Simulation summary

crystal, space group, case, expt., functional, remark, result
Rb2TeF4Br2, I4/mmm, -, -, DFT-HSE06, -, calculated lowest direct band-gap energy E_dir 3.089 eV
Ba3In4O9, R-3, -, -, DD-r2SCANH, -, calculated lowest direct band-gap energy E_dir 4.053 eV
RbCa2Cl5, Immm, -, -, DFT-PBEsol, -, calculated lowest direct band-gap energy E_dir 4.815 eV
Ga5AlP4Sb2, Pmm2, -0.75% (001) biaxial strain, -, DFT-HSE06, -, calculated lowest direct band-gap energy E_dir 1.047 eV; E_strain 1.031 meV atom⁻¹; average in-plane stress (tensile positive) -0.967 GPa
Ge2Si, P3m1, -, -, DFT-HSE06, -, calculated lowest direct band-gap energy E_dir 1.533 eV
copper zinc silicon sulfide, Pc, "+1.5% biaxial strain parallel to (001), zero out-of-plane strain", "unstrained Cu2ZnSiS4 (wurtz-stannite, Pmn21): smallest direct gap 3.32 eV (300 K)", r2SCAN+D4, -, calculated lowest direct band-gap energy E_dir 2.029 eV
Hg3Ga3Te2SeI3, P31m, -, -, MS-PBEl, -, calculated lowest direct band-gap energy E_dir 0.995 eV
Ag2ZnSiS2Se2, C2, -, -, DFT-HSE06, -, calculated lowest direct band-gap energy E_dir 1.953 eV
Ca3Bi2Se6, R-3m, -, -, DD-r2SCANH, -, calculated lowest direct band-gap energy E_dir 1.770 eV
MgZnGeS4, I-4, -2.4% uniaxial strain along [110], -, r2SCAN+SOC, -, calculated lowest direct band-gap energy E_dir 2.829 eV
HgZnSTe, I212121, -, -, DFT (LDA), doubtful: the gap is so narrow that the bands may be crossed or inverted, calculated lowest direct band-gap energy E_dir 0.079 eV
Zn3Al2S5Se, R3, -0.5% (0001) biaxial strain, -, EV93, -, calculated lowest direct band-gap energy E_dir 3.055 eV